Calculated properties

1. CaMg3Te4 (Pm-3m): HSE06 (remark: doubtful: it includes the strain energy of another functional's geometry) energy of mixing from CaTe and MgTe in the Fm-3m structure 46.27 meV/atom
2. Ca$_3$MgTe$_4$ (#221): revM06 (remark: doubtful: it includes the strain energy of another functional's geometry) energy of mixing from CaTe and MgTe in the Fm-3m structure 42.56 meV/atom